Computed values

| Compound | Case | Method | Remark | Interatomic distance between bonded O and Ga atoms [Å] | O–Si(ads) bond length [Å] |
|---|---|---|---|---|---|
| pristine (010) facet of β-phase Ga$_2$O$_3$ | surface O atom (bonded to Ga, and to Si of the adsorbate; 0.7 Å above the adsorbate-free surface's top heavy atom) beside reacted SiF4 (split into F3Si (on Ga and O) and F (on Ga)), coverage = 0.73/nm2 | r2SCAN+rVV10 | the surface is metastable, as it has a lower form; other products may be lower | 1.83 | 1.58 |